[transition-state theory on rev-vdW-DF2//r2SCAN+rVV10] amorphous SiO2 film surface with an areal OH density of 4.1/nm², reaction OH* + benzotriazole → C6H4N3* + H2O, at a gas pressure of 10 Pa, in a 1.45 nm² simulation cell (remark: not checked against measurements; one patch of a glass that a learned potential made; the slab has a lower form): Arrhenius activation energy of desorption of the gaseous product (250 °C) = 0.44 eV, log10 of the rate constant of desorption of the gaseous product in s⁻¹ (250 °C) = 11.0